Simulation summary

Task: estimate the optB86b-vdW result for LiSi2Sb3 (No. 44).
Answer: theoretical band gap 0.00 eV

Task: estimate the evGW@r2SCAN result for InGa5Sb6 (No. 146) (under biaxial strain of -1% in the (0001) plane).
Answer: theoretical band gap 0.74 eV

Q: What does OFR2 give for Ru7Cu (No. 225) (remark: doubtful)?
A: The density of states within about 0.2 eV of the Fermi level is 1.360 states/eV per atom.

Q: What does r²SCAN give for ordered InSb0.75P0.25 (No. 215)?
A: The highest zone-centre vibration of the computed cell is 274.4 cm⁻¹ and the energy of mixing from InP and InSb in the F-43m structure is 36.77 meV/atom.

Task: estimate the SOGGA result for Ba2HgP2 (No. 139).
Answer: lowest optical phonon at the zone centre (negative if imaginary) 35.64 cm⁻¹

Task: estimate the HSE06 result for Nb2VCu (No. 40).
Answer: density of states within about 0.2 eV of the Fermi level 0.598 states/eV per atom, spin polarisation near the Fermi level 21.16 % and largest spin moment on one atom 1.565 μB

Task: estimate the PBEsol result for Ag2ZnI4 (No. 111).
Answer: elastic Debye temperature 116.4 K

Task: estimate the PBEsol+SOC result for LaAg2Al2 (No. 139) (under 6 GPa).
Answer: density of states within about 0.2 eV of the Fermi level 0.639 states/eV per atom

Q: What does HSEsol give for NbNiAl2 (Pmmn) (on the lattice of NbNiCu2)?
A: The theoretical band gap is 0.00 eV.

Q: What does r²SCAN give for zinc blende MgSe?
A: The volume is 26.2 Å³/atom.

Q: What does HSE06 give for Ta2WGeSi5 (No. 5)?
A: The density of states within about 0.2 eV of the Fermi level is 0.161 states/eV per atom.

Q: What does MVS give for RbMg4P2Sb (No. 123)?
A: The hole mass (harmonic mean over directions) is 1.057 m_e.